DFT results

* KNaTiF6 (space group P4/nmm, No. 129): r2SCAN heat of formation -3.50 eV per atom
* Na2MnN2 (space group Ibam, No. 72): PBEsol heat of formation -0.33 eV per atom
* Mn2ZnAl3 (space group Pmma, No. 51): r2SCAN bulk modulus K 105 GPa
* BPF6 (space group P1): r²SCAN+rVV10 mean atomic volume 14.0 Å3/atom
* Zr2VMn3 (space group P6_3/mmc, No. 194): r2SCAN heat of formation -0.16 eV per atom
* LiHgBi (space group Pnma, No. 62): r²SCAN+D4 shear modulus μ 12 GPa, E-modulus 31 GPa
* FeCoIr2 (space group P4mm): r2SCAN E_hull (compound itself excluded from the hull) 86 meV atom⁻¹, D(E_F) 0.68 per eV per atom
* InTa3N6 (space group Pna2_1, No. 33): r2SCAN magnetization M 0.00 μB per atom
* LiMnOs3 (space group P2_12_12_1, No. 19): r2SCAN mean atomic volume 14.2 Å3/atom
* VMnC (space group P2_12_12, No. 18), (112) facet: r2SCAN surface energy 2.47 J m⁻²
* Hf2FeAl3 (space group Pmna, No. 53): r2SCAN magnetization M 0.00 μB per atom
* I-copper tungsten selenide: r²SCAN+rVV10 theoretical VBM–CBM gap 1.39 eV
* BaGeIrO6 (space group P-31c, No. 163): r2SCAN (remark: the magnetic order is undecided) maximum local magnetic moment 1.09 μB, μ_0M_s 0.00 T
* Co3Rh4Be3 (space group P4/mmm, No. 123): PBEsol shear modulus μ 106 GPa, E-modulus 276 GPa
* TiRu3O6 (space group P-1, No. 2): r²SCAN+U theoretical density 6.83 g/cm^3, E_hull (compound itself excluded from the hull) 84 meV atom⁻¹, D(E_F) 0.32 per eV per atom
* Hf2TiO5 (space group Cmcm, No. 63): r²SCAN+U theoretical VBM–CBM gap 1.25 eV
* Cu2ZnSiSeS3 (space group Cm): r2SCAN shear modulus μ 36 GPa, E-modulus 96 GPa
* ordered Ba0.5Ca0.5In2BiSb (space group R-3m, No. 166): r²SCAN+rVV10 theoretical density 6.24 g/cm^3, E_hull (compound itself excluded from the hull) 18 meV atom⁻¹, cohesive energy 3.11 eV per atom, D(E_F) 0.02 per eV per atom
* ZnFeInO4 (space group P-6m2, No. 187): r²SCAN+U theoretical density 6.00 g/cm^3, E_hull (compound itself excluded from the hull) 11 meV atom⁻¹
* Co2NiCu3As3 (space group C2/m, No. 12): r²SCAN+rVV10 (remark: the magnetic order is undecided) maximum local magnetic moment 0.70 μB, μ_0M_s 0.07 T, absolute DOS spin polarization at E_F 14 %, energy by which FM order is favored over the best competing order 0.0 meV per magnetic atom
* K2CuTiO4 (space group P-4n2, No. 118), (112) facet: r²SCAN+rVV10 valence band maximum below the vacuum level 4.46 eV
* Cu2ZnGe2 (space group P3m1, No. 156): r2SCAN theoretical density 6.80 g/cm^3, E_hull (compound itself excluded from the hull) 26 meV atom⁻¹, cohesive energy 3.43 eV per atom, D(E_F) 0.17 per eV per atom
* Ca2Ga(CN2)2N (space group R3m, No. 160): r2SCAN theoretical VBM–CBM gap 1.48 eV
* LaYCo2C2 (space group P-4m2, No. 115): r2SCAN bulk modulus K 123 GPa